First-principles data

At the transition-state theory on r2SCAN+rVV10 level, the etch step (*O)(*Si)(*SiH)SiH + HCl(g) → (*O)(*Si)SiHCl + *SiH2 (HCl breaking the Si-Si dimer bond; O inserted in one of its back bonds) on Si(100)-(2×1), with one H on each dimer atom (1.18 nm² cell) (remark: this method missed its lab check on barriers) shows a log10 of the reaction rate per free site (s⁻¹) from the gas at 1 Torr and 25 °C of -17.1, a log10 of the reaction rate per free site (s⁻¹) from the gas at 1 Torr and 250 °C of -8.4, a log10 of the reaction rate per free site (s⁻¹) from the gas at 1 Torr and 600 °C of -3.6, a log10 of the kinetic constant in s⁻¹ for the adsorbed molecule passing over the barrier at 25 °C of -12.0, a log10 of the kinetic constant in s⁻¹ for the adsorbed molecule passing over the barrier at 250 °C of -1.4 and a log10 of the kinetic constant in s⁻¹ for the adsorbed molecule passing over the barrier at 600 °C of 4.2. At the transition-state theory on rev-vdW-DF2//r2SCAN+rVV10 level, the reaction OH* + EtSH → SEt* + H2O (surface group's replacement) on amorphous SiO2 with 4.1 OH per nm² (1.45 nm² cell) (remark: not checked against measurements; one patch of a glass that a learned potential made) shows a log10 of the reaction rate per free site in s⁻¹ from the gas at 1 Torr and 100 °C of -13.5, a log10 of the reaction rate per free site in s⁻¹ from the gas at 1 Torr and 200 °C of -10.6, a log10 of the reaction rate per free site in s⁻¹ from the gas at 1 Torr and 300 °C of -8.7, a log10 of the reaction rate per free site in s⁻¹ from the gas at 1 Torr and 400 °C of -7.3, a log10[k(100 °C)/s⁻¹], starting from the adsorbed state of -11.2 and a log10[k(200 °C)/s⁻¹], starting from the adsorbed state of -6.4.